Simulation summary

| Formula | Space group | Theory | Result |
|---|---|---|---|
| intermetallic CoRh6Pd | P4/mmm, no. 123 | PET-OMat-S (machine-learned potential) | elastic Debye temperature 425.6 K |
| intermetallic Ag4Au5Cu | P2/m, no. 10 | DFT-PBEsol | formation energy -0.05 eV/atom |